Within PBE, hexagonal close-packed zirconium (remark: doubtful) is found to have a mean Fermi velocity of 3.032 10⁵ m/s.